| formula | symmetry | case | method | defect formation energy [eV] |
|---|---|---|---|---|
| monoclinic Ni2Co3O8 | C2/m, no. 12 | neutral oxygen vacancy defect, oxygen chemical potential at its upper limit | r2SCAN | 2.44 |